H-terminated Si(001)-(2×1), reaction Si2H6(g) + H* → SiH3* + SiH4(g) (exchange with a surface group; the molecule's Si atom gives one of its own H atoms to the leaving group, and takes the surface's) at a surface Si atom, periodic surface cell, 2.36 nm² / transition-state theory on r2SCAN+rVV10 (remark: not checked against measurements) / log10 of the surface reaction rate constant in s⁻¹, starting from the adsorbed state, at 800 °C: 4.0
otherwise H-covered Si(110), reaction SiH3CH3(g) → SiH2CH3* + H* (dissociative adsorption) at two bonded surface atoms (bare Ge and bare Ge), 1.25 nm² cell / transition-state theory on HSE06-D3(BJ)//r2SCAN+rVV10 (remark: r2SCAN+rVV10 missed its lab check on barriers) / log10 of the surface reaction rate constant in s⁻¹, starting from the adsorbed state, at 800 °C: 8.6 / log10 of the surface reaction rate constant in s⁻¹, starting from the adsorbed state, at 1000 °C: 9.1
α-cristobalite SiO2(101) surface with a single-silanol density of 4.9 nm⁻², reaction O-Zr(NMe2)3* + H2O + H2O → O-Zr(NMe2)2(OH)* + HNMe2 + H2O (co-reactant's ligand exchange; following O-H* + Zr(NMe2)4 → O-Zr(NMe2)3* + HNMe2; the grafted Zr is bonded to one O and one OH of the surface), periodic surface cell, 1.63 nm² / transition-state theory on ωB97M-V//r2SCAN+rVV10 (remark: r2SCAN+rVV10 missed its lab check on barriers; a barrierless path may exist; the products lie above the transition state) / log10 of the surface reaction rate constant in s⁻¹, starting from the adsorbed state, at 100 °C: 9.3 / log10 of the surface reaction rate constant in s⁻¹, starting from the adsorbed state, at 200 °C: 9.9 / log10 of the surface reaction rate constant in s⁻¹, starting from the adsorbed state, at 300 °C: 10.3 / log10 of the surface reaction rate constant in s⁻¹, starting from the adsorbed state, at 400 °C: 10.6